DFT results

Ta2N (P-31m), O interstitial defect, a further low-energy site, O surrounded by 4 Ta and 3 N, offset 1.64 Å from the closest undisplaced Ta position by r2SCAN => closest O-Ta contact 1.99 Å, closest O-N contact 2.24 Å